Computed values

| Formula | Symmetry | Functional | D(E) averaged from about 0.2 eV below to about 0.2 eV above E$_{F}$ [states/eV per atom] |
|---|---|---|---|
| monoclinic intermetallic Ni$_{3}$Al$_{4}$ | C2/m | r2SCAN | 0.488 |